Computed values

| crystal | space group | method | remark | E_f [eV per atom] |
|---|---|---|---|---|
| Pd5Pb | R32 | r2SCAN+SOC | - | -0.18 |
| V₂CaBa₂O₈ | R3̄m | AM05 | doubtful: it includes the strain energy of another functional's geometry | -2.80 |
| In2SiGeO6 | P31m | r2SCAN | - | -1.92 |
| HgCP₂ | P2₁/c | LDA | doubtful: it includes the strain energy of another functional's geometry | 0.71 |
| PbCaBa₂Se₄ | P2/m | PET-OMat-S (machine-learned potential) | - | -1.64 |
| Mg3STe2 | Imm2 | PET-OMAD-S (machine-learned potential) | - | -1.00 |
| ordered TiS₁.₅Te₀.₅ | P3m1 | LDA | doubtful: it includes the strain energy of another functional's geometry | -1.24 |
| RhRuLaP₂ | I4̄m2 | LAK | - | -1.14 |
| ordered Sn₀.₅Si₂.₅N₄ | Pm | PET-MAD-S 1.6 (machine-learned potential) | - | -0.96 |
| Ag6Ga | C2/m | MACE-MPA-0 (machine-learned potential) | - | -0.02 |
| Ge₂BiSbSe₅ | Cm | HSE06 | - | -0.22 |
| NaBaAs | P4/nmm | vdW-DF3-opt2 | - | -0.91 |
| ordered Hf₀.₅Zr₀.₅MoSi | Cm | optB88-vdW | doubtful: it includes the strain energy of another functional's geometry | -0.47 |
| Zn₆S₃Te₂Se | C2 | PET-OMat-S (machine-learned potential) | - | -0.64 |
| MgRu2Ge2 | I4/mmm | r2SCAN | - | -0.25 |
| ordered Zn₀.₅Hg₀.₅PbS₂ | P4̄2m | LDA | - | -0.43 |
| TaMoCN | P31m | LDA | doubtful: it includes the strain energy of another functional's geometry | -0.70 |
| V₄Nb₂N₃ | C2 | LDA | doubtful: it includes the strain energy of another functional's geometry | -1.19 |
| BiIn₂PO₈ | Immm | HSE06 | - | -1.35 |
| Sc4InN5 | Immm | OFR2 | - | -1.71 |
| Au₄Pt₄Rh | I4/mmm | PBEsol | - | 0.09 |
| In₅Mg₃Pt₄ | P4̄3m | OFR2 | - | -0.61 |
| AgAuZr | I4mm | AM05 | - | -0.38 |
| Cu₂MgGeTe₄ | I4̄2m | PET-OMat-S (machine-learned potential) | - | -0.28 |
| ScAgSe2 | P-3m1 | BEEF-vdW | - | -1.10 |
| Al4PAsSb2 | P3m1 | r2SCAN+D3(BJ)-ATM | - | -0.38 |
| ZrAuGa | P-6m2 | PET-OMAD-S (machine-learned potential) | - | -0.67 |
| VSb₄ | C2/c | rMS-RPBEl | doubtful: it includes the strain energy of another functional's geometry | 0.06 |
| AgPdLaCa | Amm2 | PBEsol | - | -0.51 |
| Hg4S2SeTe | I-4 | PET-MAD-S 1.6 (machine-learned potential) | - | -0.22 |
| Ni₂Mo | P6/mmm | LDA | - | -0.10 |
| ordered Zr₀.₅Ti₀.₅O₂Br₂ | C2 | MACE-MPA-0+D3(BJ) (machine-learned potential) | - | -1.65 |